Formula, Symmetry, Functional, Result
Sb₆SeTe₈, No. 156, r2SCAN+rVV10, calculated smallest valence-to-conduction band gap at the same k-point 0.224 eV
Rb2CsRuF6, Fm-3m, PBEsol+DMFT, largest lasting magnetic moment of any d shell in the paramagnetic regime 0.961 Bohr magnetons; max. d-shell μ_inst 1.232 Bohr magnetons
IrO₆Ru₂, No. 164, HSE06, formation energy from the elements -0.69 eV per atom
AgW₃, No. 225, PBEsol, mean atomic volume 15.9 A^3/atom